Computed values

Na4HF3 (Pm-3m) by PBEsol (remark: without LO-TO splitting) => top zone-centre optical mode 784 1/cm
HfTaAl₂ (Cmmm) by PET-OMAD-S (machine-learned potential) (remark: without LO-TO splitting) => top zone-centre optical mode 319 1/cm
CdZn₄S₂Te₃ (R3m), (101̄0) biaxial strain, ε = +0.8% by PBEsol (remark: without LO-TO splitting) => top zone-centre optical mode 315 1/cm
TaAgZn₂ (P4mm) by HSE06 (remark: without LO-TO splitting) => top zone-centre optical mode 199 1/cm
HfMoGe (Pnma), (100) biaxial strain, ε = +1.5% by r2SCAN (remark: without LO-TO splitting) => top zone-centre optical mode 295 1/cm
PtPdSi₄ (P4/mmm) by PET-OMAD-S (machine-learned potential) (remark: without LO-TO splitting) => top zone-centre optical mode 352 1/cm
CdSnSb₂ (I4̄2d), (100) biaxial strain, ε = -1.2% by r2SCAN (remark: without LO-TO splitting) => top zone-centre optical mode 182 1/cm
MgZn₂Sc₂O₆ (R3m) by r2SCAN (remark: without LO-TO splitting) => top zone-centre optical mode 695 1/cm